Simulation summary

r2SCAN+rVV10 predicts that a C atom (bonded to H, 2 C and Mg; one of 7 alike) of intact adsorbed MgCp2 on α-cristobalite SiO2(101) with 4.9 single silanols per nm² (coverage 0.61 per nm²) (remark: partly dissociated, with a bond stretched by over 18%) has a r(C-H) of 1.08 Å, a minimum C–C bond length of 1.41 Å, an upper end of the C–C bond-length range of 1.42 Å, a r(C-Mg) of 2.36 Å and a height above the topmost non-hydrogen atom of the adsorbate-free surface of 2.0 Å.